Calculations on SnBaO2S [P4/mmm, No. 123] (under 3 GPa) with PET-OMat-S (machine-learned potential) yield a volume of 18 Å³/atom.